Computed values

compound	system	theory	remark	Al-Se distance (Al with 4 neighbors) [Å]	Al-S distance (Al with 4 neighbors) [Å]	Al-S distance (Al with 6 neighbors) [Å]	Al-Se distance (Al with 6 neighbors) [Å]
an α-In2Se3-type monolayer of Al2S2Se (S-Al-Se-Al-S from the bottom)	relaxed from a polar start, fourfold metal below and sixfold above	r2SCAN+rVV10	not checked against measurements; another form is lower than the polar one	2.29	2.31	2.35	2.64